DFT results

According to DFT-r2SCAN, diffusion of niobium-site tantalum via niobium vacancies in bcc niobium (path: the lowest for long-range travel) (remark: an unconfirmed saddle; the same calculation in PBEsol missed its lab check) has a migration volume (positive if pressure raises the barrier) of -0.5 Å³, a slope of the migration barrier with tensile biaxial strain in the (110) plane (minimum over orientations) of -85 meV/%, a slope of the migration barrier with tensile biaxial strain in the (110) plane (maximum over orientations) of 91 meV/% and a slope of the migration barrier with tensile strain under uniaxial stress along [100] of 2 meV/%.

At the DFT-r2SCAN level, C migration by the interstitial mechanism in cubic Sc2O3 (space group Ia-3) (path: the lowest for long-range travel, charge -2) (remark: a rival form or path lies close; not checked against measurements) shows a migration volume (positive if pressure raises the barrier) of -1.8 Å³, a slope of the migration barrier with tensile biaxial strain in the (001) plane (minimum over orientations) of 8 meV/%, a slope of the migration barrier with tensile biaxial strain in the (001) plane (maximum over orientations) of 37 meV/%, a slope of the migration barrier with tensile strain under uniaxial stress along [110] (minimum over orientations) of -126 meV/% and a slope of the migration barrier with tensile strain under uniaxial stress along [110] (maximum over orientations) of 144 meV/%.

According to DFT-HSE06, Cr_i migration in theta-alumina (path: the lowest for long-range travel along one line, charge 0) (remark: a rival form or path lies close; not checked against measurements) has a migration volume (positive if pressure raises the barrier) of -0.3 Å³.

According to DFT-PBEsol, Fe migration by the interstitial mechanism in MgO (space group Fm-3m) (path: the lowest for long-range travel, charge +2) (remark: a rival form or path lies close; not checked against measurements) has a migration volume (positive if pressure raises the barrier) of 1.0 Å³.